Computed values

Calculations on the reaction cyclo[CH2CHCHCHCHCH]* → C6H6* + H* on Ru/Si-terminated CsCl-type RuSi(110) with RPBE//rev-vdW-DF2 (remark: not checked against measurements) yield an energy change of the surface reaction, each species adsorbed on its own of -0.05 eV.
Calculations on O trapped at a vacancy in zirconium (Zr) (P6₃/mmc) (O adjacent to 5 Zr) with r²SCAN (remark: rough, from a coarse k-mesh) yield a relaxation volume ΔV_rel of -6.0 Å^3.